Simulation summary

Calculations on the Au(i) defect in amorphous lanthanum-aluminum-oxygen (20 at.% La, 20 at.% Al and 60 at.% O) (mean over sites) with DFT-HSE06 (remark: this method failed its lab check; a learned potential made the glass; the carrier often lies away from the defect) yield a triple donor level (3+/2+) above Ev of 1.30 eV, a triple donor level (3+/2+) below Ec of 3.97 eV, a transition level (3+/1+) above Ev of 1.04 eV and a transition level (3+/1+) below Ec of 4.22 eV.